Zr2TiC2 [C2/m], (010) surface by r2SCAN -> work function φ 3.58 eV
Y10Sb3Te3 [P-62m] by r2SCAN+rVV10 -> largest atom-resolved magnetic moment 0.19 μB, saturation magnetization 0.00 T, magnitude of the spin polarisation P at the Fermi energy 0.00 %, energy of the lowest non-ferromagnetic order relative to the ferromagnetic state -15 meV per magnetic atom
(NSeS)(NS2)7(AsF6)8 [Cm, #8] by rev-vdW-DF2 -> ρ_calc 2.83 g/cc, E_compound − E_competing phases 74 meV/atom
InAl2N3 (indium aluminum nitride) [Cmc21, #36] by r2SCAN -> K_0 184 GPa
AgC4N3 [Ima2, #46] by r2SCAN -> optical dielectric constant calculated with r2SCAN 3.39
K3Mn2O8 (potassium manganese oxide) [R-3m, #166], (0001) face by r2SCAN -> γ_surf 0.25 J/m^2
Y-Cu-Ga compound YCu4Ga [Cmmm, #65] by r2SCAN -> heat of formation -0.32 eV/atom
Ca3MoO6 [R-3] by r2SCAN -> V/N 13.8 Å3/atom
AgBiCl4 [P2/c] by r2SCAN -> theoretical band gap 2.70 eV
Lu31GaO32(O2)16 [Cm, #8] by r2SCAN -> net magnetic moment μ 0.00 μB per atom
HfSnSe (hafnium tin selenide) [P4/nmm, #129], (1 0 0) face by r2SCAN -> work function φ 4.54 eV
Y-Rh-Au compound Y3Rh2Au3 [P-62m, #189], (10-11) face by r2SCAN -> γ_surf 1.31 J/m^2